At the LAK on r2SCAN geometries level, SnO2 (P42/mnm) with H on 2.08% of the O sites (1.1×10²¹ cm⁻³) (periodic array of neutral dopants, at the undoped r2SCAN lattice, no spin-orbit coupling) (remark: the same calculation in HSE06 missed its lab check) shows a band-filling shift of the absorption edge for as many electrons in the rigid bands of the dopant-free host of 1.445 eV, an optical effective mass of the undoped host in the rigid-band approximation at the same electron concentration of 0.408 m_e and an unscreened plasma energy of the undoped host in the rigid-band approximation at the same electron concentration of 1.97 eV.
According to r²SCAN, a free-standing (111) slab, 1.91 nm thick, of Au (gold) (#225) (thickness of 8 atomic planes) has a Fermi-level DOS per atom of 0.276 states/(eV atom).
According to HSE06-D3(BJ)//r2SCAN+rVV10, the etch step (*Ge)2(*SiF)SiF → the surface without it + SiF2(g) (SiF2 leaving, with its neighbour's F; Ge in place of two of the site's Si neighbours) on Si(100)-(2×1), with one F on each dimer atom (1.18 nm² cell) (remark: r2SCAN+rVV10 missed its lab check on barriers; for the first to leave a perfect terrace; the products lie above the transition state; the saddle covers only part of the step) has a barrier height of 4.00 eV and an overall barrier including desorption (largest rise from any state to a later one) of 4.61 eV.
At the r2SCAN+rVV10 level, Mo(C6H6)2 adsorbed on bare C54-TiSi2(001) (1.57 nm² cell) (remark: a lower, reacted state exists; the slab has a lower form) shows a change in the cell's dipole moment on adsorption (positive if its positive end points outward) of 0.64 e Å, a ΔΦ of -0.75 eV, a shift in the adsorption energy due to zero-point vibrations of 0.00 eV and a ΔS_ads (harmonic, 250 °C, 1 bar) of -156 J/(mol K).
According to r2SCAN + Landauer transport, the asymmetric 44.4° grain boundary (1 -11 5)/(-1 -1 1) (Σ21) in fluorite CoSi2 (remark: this method missed its lab check on pure metals' clean boundaries; a form of nearly equal energy has another resistance) has a RA product of 3.34 fΩ m², an average electron reflection coefficient, incident from the (1 -11 5) grain of 72.7 %, an average electron reflection coefficient, incident from the (-1 -1 1) grain of 73.5 % and a Landauer conductance per unit area of 0.2190 ×10¹⁵ S/m².
According to PBE0-D3(BJ)//ωB97X-D3(BJ), Cl⁻ production by DEA to gas-phase ScCl2(SH) with ScCl(SH) as the neutral fragment (remark: not checked against measurements) has a minimum energy thermochemically required for the reaction at 0 K of 1.63 eV.
According to LAK + Landauer transport, an interstitial O atom at the asymmetrical (3 -4 0)/(2 -11 10) boundary of a Σ75 (52.2°) bicrystal of CsCl-type RuAl (rank 1 among 127 sites, lowest MLIP energy first, solute density 0.75 nm⁻²) (remark: the same calculation in r2SCAN missed its lab check on pure metals' clean boundaries) has a change in specific resistance relative to the clean grain boundary of 0.091 fΩ m², a RA product of 1.50 fΩ m², an average electron reflection coefficient, incident from the (3 -4 0) grain of 67.0 %, an average electron reflection coefficient, incident from the (2 -11 10) grain of 67.2 % and a Landauer conductance per unit area of 0.4460 ×10¹⁵ S/m².
At the r2SCAN+rVV10 with HSE06 band edges level, the point defect Mo_i in zinc-blende indium monoantimonide (Δμi = 0 for all elements, relative to the elemental phases) (remark: an unsure finite-size correction; a lower state may be missing; not checked against measurements) shows a formation energy with the Fermi level at midgap of 3.18 eV and a preferred defect charge q with the electron chemical potential at mid-gap of 1 e.